Computed values

Within harmonic transition-state theory on rev-vdW-DF2, the reaction of adsorbed RhCl(CO)2 with adsorbed O to give adsorbed RhCl(CO) and adsorbed CO2 on Rh(111) pre-covered with 9.9 O atoms per nm² (surface cell area 1.01 nm²) (remark: this method missed its lab check on clean surfaces' barriers; the layer rearranges into a higher form than its reference, and a lower one may exist; the search may have missed a lower arrangement of the layer; the barrier may be too low, as DFT didn't follow the whole path; DFT didn't follow the whole path; may be too fast, as any rise to the separated fragments isn't counted) is found to have a log10 of the forward reaction rate per site in s⁻¹ at unit coverages and 200 °C of -0.9, a log10 of the forward reaction rate per site in s⁻¹ at unit coverages and 300 °C of 1.5 and a log10 of the forward reaction rate per site in s⁻¹ at unit coverages and 400 °C of 3.2.

Within harmonic transition-state theory on RPBE//rev-vdW-DF2, the reaction Hf(NH)Cl3* → Hf(NH)Cl2* + Cl* on Hf/N-terminated HfN(100) is found to have a log10(kf/s⁻¹) at 200 °C of 4.2, a log10(kf/s⁻¹) at 300 °C of 5.7, a log10(kf/s⁻¹) at 400 °C of 6.8 and a log10(k_rev/s⁻¹) at 300 °C, per site at unit coverages of 9.3.

Within harmonic transition-state theory on optB88-vdW//rev-vdW-DF2, SiH3CH3* dissociating into CH3* and SiH3* on Si-terminated RhSi (MnP type) (011) (indexed with b < a < c) precovered with 12.6 Si per square nanometre (surface cell area 1.58 nm²) (remark: the same calculation in rev-vdW-DF2 missed its lab check on clean surfaces' barriers; the search may have missed a lower arrangement of the layer) is found to have a log10(kf/s⁻¹) at 200 °C of -6.0, a log10(kf/s⁻¹) at 300 °C of -3.0, a log10(kf/s⁻¹) at 400 °C of -0.9, a log10(k_rev/s⁻¹) at 300 °C, per site at unit coverages of -9.2 and a log10 γ at 300 °C, γ = reaction probability per gas-surface collision of -14.4.

Within harmonic transition-state theory on optB88-vdW//rev-vdW-DF2, the reaction AlH3(N(CH3)3)* → AlH2(N(CH3)3)* + H* on Al/Sc-terminated Al3Sc(111) precovered with 3.4 N(CH3)2 per nm² (surface cell area 1.16 nm²) (remark: the same calculation in rev-vdW-DF2 missed its lab check on clean surfaces' barriers; the layer rearranges into a higher form than its reference, and a lower one may exist; an adsorbed state may be short-lived; may be too fast, as any rise to the separated fragments isn't counted) is found to have a log10(kf/s⁻¹) at 200 °C of 12.2, a log10(kf/s⁻¹) at 300 °C of 12.4 and a log10(kf/s⁻¹) at 400 °C of 12.5.

the reaction HCO* → CH* + O* on Si-terminated Mo3Si(110) precovered with 11.1 C per nm² (1.35 nm² cell) was studied in harmonic transition-state theory on optB88-vdW//rev-vdW-DF2 (remark: the same calculation in rev-vdW-DF2 missed its lab check on clean surfaces' barriers; the surface itself rearranges; the layer rearranges into a lower form than its reference; the layer has a lower arrangement that the search missed; counts from the reactant's rearranged layer; may include a further rebuilding of the surface), where its log10(kf/s⁻¹) at 200 °C equals 3.9, its log10(kf/s⁻¹) at 300 °C equals 5.6 and its log10(kf/s⁻¹) at 400 °C equals 6.8.

the elementary step HCOOH* → HCOO* + H* on N(CH3)2-covered Mo(110) with 4.5 preadsorbed N(CH3)2 per nm² (surface cell area 1.12 nm²) was studied in harmonic transition-state theory on RPBE//rev-vdW-DF2 (remark: the layer rearranges into a higher form than its reference, and a lower one may exist; the barrier may be too high, as the path starts above the reactants' lowest state; the reactant is unbound in this method, so this means little), where its log10(kf/s⁻¹) at 200 °C equals 11.9, its log10(kf/s⁻¹) at 300 °C equals 12.2 and its log10(kf/s⁻¹) at 400 °C equals 12.4.

the reaction H2O2* → OOH* + H* on Ir(111) precovered with 7.8 Cl per nm² (1.03 nm² cell) was studied in harmonic transition-state theory on optB88-vdW//rev-vdW-DF2 (remark: the same calculation in rev-vdW-DF2 missed its lab check on clean surfaces' barriers; the layer rearranges into a higher form than its reference, and a lower one may exist; the search may have missed a lower arrangement of the layer; may be too fast, as any rise to the separated fragments isn't counted; a reactant or product has no intact minimum), where its log10(kf/s⁻¹) at 200 °C equals 3.8, its log10(kf/s⁻¹) at 300 °C equals 5.4, its log10(kf/s⁻¹) at 400 °C equals 6.6 and its log10 of the probability of reaction per impinging gas molecule at 300 °C, provided the layer does not block it equals -6.3.

Within harmonic transition-state theory on RPBE//rev-vdW-DF2, the reaction Al(CH3)F* → Al(CH3)* + F* on Al-terminated NiAl(100) is found to have a log10(kf/s⁻¹) at 200 °C of 9.5, a log10(kf/s⁻¹) at 300 °C of 10.1, a log10(kf/s⁻¹) at 400 °C of 10.5 and a log10(k_rev/s⁻¹) at 300 °C, per site at unit coverages of 4.9.

the reaction RuH2(PF3)4* → RuH2(PF3)3* + PF3* on Al-terminated RuAl(100) precovered with 4.3 C2H5 per nm² (1.61 nm² cell) was studied in harmonic transition-state theory on rev-vdW-DF2 (remark: this method missed its lab check on clean surfaces' barriers; an adsorbed state may be short-lived; only a state on top of the layer, and a chemisorbed one may have been missed; the barrier may be too high, as the path starts above the reactants' lowest state; may be too fast, as any rise to the separated fragments isn't counted), where its log10(kf/s⁻¹) at 200 °C equals -2.8, its log10(kf/s⁻¹) at 300 °C equals -0.1 and its log10(kf/s⁻¹) at 400 °C equals 1.7.

Within harmonic transition-state theory on optB88-vdW//rev-vdW-DF2, the reaction ScCp2* → Sc(cyclo[CCHCHCHCH])(Cp)* + H* on Sc/Si-terminated ScSi(010) (axes c < a < b) (remark: the same calculation in rev-vdW-DF2 missed its lab check on barriers) is found to have a log10(kf/s⁻¹) at 200 °C of 6.8, a log10(kf/s⁻¹) at 300 °C of 7.9, a log10(kf/s⁻¹) at 400 °C of 8.7 and a log10(k_rev/s⁻¹) at 300 °C, per site at unit coverages of 4.1.

Within harmonic transition-state theory on RPBE//rev-vdW-DF2, the reaction Ru(C2H5)Cp(CO)2* → Ru(cyclo[CCHCHCHCH])(C2H5)(CO)2* + H* on Ru(0001) precovered with 7.5 NH per nm² (surface cell area 1.59 nm²) (remark: the layer has a lower arrangement that the search missed; may be too fast, as any rise to the separated fragments isn't counted; the reactant is unbound in this method, so this means little) is found to have a log10(kf/s⁻¹) at 200 °C of 3.5, a log10(kf/s⁻¹) at 300 °C of 5.0 and a log10(kf/s⁻¹) at 400 °C of 6.1.

the reaction Zr(C2H5)Cl3* → Zr(C2H4)Cl3* + H* on Al-terminated D023-ZrAl3(110) was studied in harmonic transition-state theory on rev-vdW-DF2 (remark: this method missed its lab check on barriers; the barrier may be too low, as DFT didn't follow the whole path), where its log10(kf/s⁻¹) at 200 °C equals 6.9, its log10(kf/s⁻¹) at 300 °C equals 8.0, its log10(kf/s⁻¹) at 400 °C equals 8.8 and its log10(k_rev/s⁻¹) at 300 °C, per site at unit coverages equals 7.0.

Within harmonic transition-state theory on rev-vdW-DF2, the reaction cyclo[C(CH3)(SiCl)CHCHCHCH]* → (MeCp)* + SiCl* on Si-terminated PtSi(011) (axes b < a < c) (remark: this method missed its lab check on barriers; the surface itself rearranges) is found to have a log10(kf/s⁻¹) at 200 °C of 8.0, a log10(kf/s⁻¹) at 300 °C of 9.0 and a log10(kf/s⁻¹) at 400 °C of 9.7.

Within harmonic transition-state theory on r2SCAN+rVV10//rev-vdW-DF2, the reaction SiH3N(CH3)2* → SiH2N(CH3)2* + H* on Si-terminated TaSi2(10-12) precovered with 7.9 CH3 per nm² (1.53 nm² cell) (remark: the same calculation in rev-vdW-DF2 missed its lab check on clean surfaces' barriers; the surface itself rearranges; an adsorbed state may be short-lived; it may split as it lands; the layer has a lower arrangement that the search missed; may be too fast, as any rise to the separated fragments isn't counted) is found to have a log10(kf/s⁻¹) at 200 °C of 0.8, a log10(kf/s⁻¹) at 300 °C of 2.3 and a log10(kf/s⁻¹) at 400 °C of 3.3.

the elementary step SiCl3N(C(CH3)(NCH3))(CH3)* → SiCl3* + Me-amd* on CoSi2(110) with mixed Co/Si termination (Me-amd: N,N'-dimethylacetamidinate) was studied in harmonic transition-state theory on RPBE//rev-vdW-DF2 (remark: a lower, chelated state may have been missed; the saddle is mainly another motion than the bond's breaking; the reactant is unbound in this method, so this means little), where its log10(kf/s⁻¹) at 200 °C equals -5.8, its log10(kf/s⁻¹) at 300 °C equals -2.9 and its log10(kf/s⁻¹) at 400 °C equals -0.8.

Within harmonic transition-state theory on optB88-vdW//rev-vdW-DF2, scission of W(CH3)6* into W(CH3)5* and CH3* on Si-terminated WSi2 (112) in its tetragonal form, precovered with 3.2 N(CH3)2 per nm² (surface cell area 1.24 nm²) (remark: the same calculation in rev-vdW-DF2 missed its lab check on clean surfaces' barriers; may be too fast, as any rise to the separated fragments isn't counted) is found to have a log10(kf/s⁻¹) at 200 °C of 8.4, a log10(kf/s⁻¹) at 300 °C of 9.2, a log10(kf/s⁻¹) at 400 °C of 9.7 and a log10 of the probability of reaction per impinging gas molecule at 300 °C, provided the layer does not block it of -0.9.

the elementary step *PH → *H + *P on the Al-terminated (10-11) surface of Ni2Al3 was studied in harmonic transition-state theory on rev-vdW-DF2 (remark: this method missed its lab check on barriers), where its log10(kf/s⁻¹) at 200 °C equals 10.3, its log10(kf/s⁻¹) at 300 °C equals 10.7, its log10(kf/s⁻¹) at 400 °C equals 11.0 and its log10(k_rev/s⁻¹) at 300 °C, per site at unit coverages equals 1.5.

the reaction MoO(OH)Br2* → MoOBr2* + OH* on Mo/Si-terminated tetragonal MoSi2(110) was studied in harmonic transition-state theory on r2SCAN+rVV10//rev-vdW-DF2 (remark: the same calculation in rev-vdW-DF2 missed its lab check on barriers), where its log10(kf/s⁻¹) at 200 °C equals 5.0, its log10(kf/s⁻¹) at 300 °C equals 6.3, its log10(kf/s⁻¹) at 400 °C equals 7.1 and its log10(k_rev/s⁻¹) at 300 °C, per site at unit coverages equals 6.9.

the reaction WH2Cp2* → WHCp2* + H* on W(110) was studied in harmonic transition-state theory on rev-vdW-DF2 (remark: this method missed its lab check on barriers; an adsorbate's ring lies on the surface, and has nearly left its metal; it probably has a faster way to split), where its log10(kf/s⁻¹) at 200 °C equals 11.5, its log10(kf/s⁻¹) at 300 °C equals 11.9, its log10(kf/s⁻¹) at 400 °C equals 12.2 and its log10(k_rev/s⁻¹) at 300 °C, per site at unit coverages equals 9.7.

Within harmonic transition-state theory on RPBE//rev-vdW-DF2, the reaction TiCp2* → Ti(Cp)* + (Cp)* on Si-terminated C49-TiSi2(021) (axes a < c < b) (remark: the surface itself rearranges) is found to have a log10(kf/s⁻¹) at 200 °C of 8.1, a log10(kf/s⁻¹) at 300 °C of 9.1 and a log10(kf/s⁻¹) at 400 °C of 9.9.

Within harmonic transition-state theory on rev-vdW-DF2, the reaction Ni(CH2CHCH2)(Cp)* → Ni(CH2CCH2)(Cp)* + H* on Ni-terminated δ-Ni2Si(100) (axes b < a < c) precovered with 13.4 Si per nm² (1.05 nm² cell) (remark: this method missed its lab check on clean surfaces' barriers; the surface itself rearranges; may be too fast, as any rise to the separated fragments isn't counted) is found to have a log10(kf/s⁻¹) at 200 °C of -10.6, a log10(kf/s⁻¹) at 300 °C of -6.3, a log10(kf/s⁻¹) at 400 °C of -3.3 and a log10 γ at 300 °C, γ = reaction probability per gas-surface collision of -5.4.

AlH(CH3)2I* → Al(CH3)2I* + H* on Al/Cu-terminated η2-CuAl(001) (axes b < c < a) was studied in harmonic transition-state theory on rev-vdW-DF2 (remark: this method missed its lab check on barriers; the barrier may be too low, as DFT didn't follow the whole path), where its log10(kf/s⁻¹) at 200 °C equals 4.0, its log10(kf/s⁻¹) at 300 °C equals 5.4, its log10(kf/s⁻¹) at 400 °C equals 6.4 and its log10(k_rev/s⁻¹) at 300 °C, per site at unit coverages equals 5.8.

Within harmonic transition-state theory on r2SCAN+rVV10//rev-vdW-DF2, the surface reaction TiF4(ads) + SiI3(ads) → TiF3(ads) + SiFI3(ads) on Si/Ti-terminated Ti5Si3(0001) (remark: the same calculation in rev-vdW-DF2 missed its lab check on barriers; run without spin, with rev-vdW-DF2's change with spin added; the program warned about an electronic state) is found to have a log10 of the forward reaction rate per site in s⁻¹ at unit coverages and 200 °C of -7.5, a log10 of the forward reaction rate per site in s⁻¹ at unit coverages and 300 °C of -3.9, a log10 of the forward reaction rate per site in s⁻¹ at unit coverages and 400 °C of -1.3 and a log10(k_rev/s⁻¹) at 300 °C, per site at unit coverages of 12.4.

Within harmonic transition-state theory on rev-vdW-DF2, the reaction Cu(Me-amd)* → Cu* + Me-amd* on Al-terminated θ-CuAl2(001) precovered with 2.7 CH3CH(CH2)CH3 per nm² (1.46 nm² cell, Me-amd: N,N'-dimethylacetamidinate) (remark: this method missed its lab check on clean surfaces' barriers; the surface itself rearranges; the saddle has no imaginary mode on a rigid slab; the search may have missed a lower arrangement of the layer; may be too fast, as any rise to the separated fragments isn't counted) is found to have a log10(kf/s⁻¹) at 200 °C of 11.5, a log10(kf/s⁻¹) at 300 °C of 11.7 and a log10(kf/s⁻¹) at 400 °C of 11.7.

Within harmonic transition-state theory on RPBE//rev-vdW-DF2, Cl loss from SiH2Cl2* to give SiH2Cl* and Cl* on the Si-terminated (10-12) facet of NbSi2 already carrying 13.7 Si adatoms per nm² (surface cell area 1.53 nm²) (remark: the layer has a lower arrangement that the search missed; the reactant is unbound in this method, so this means little) is found to have a log10(kf/s⁻¹) at 200 °C of 3.1, a log10(kf/s⁻¹) at 300 °C of 4.6 and a log10(kf/s⁻¹) at 400 °C of 5.7.

Within harmonic transition-state theory on rev-vdW-DF2, the surface reaction MoH2_ads + H_ads → MoH_ads + H2_ads on Si-terminated Mo5Si3(110) (remark: this method missed its lab check on barriers; a much lower path may exist) is found to have a log10 of the forward reaction rate per site in s⁻¹ at unit coverages and 200 °C of -9.0, a log10 of the forward reaction rate per site in s⁻¹ at unit coverages and 300 °C of -5.2, a log10 of the forward reaction rate per site in s⁻¹ at unit coverages and 400 °C of -2.5 and a log10(k_rev/s⁻¹) at 300 °C, per site at unit coverages of -0.1.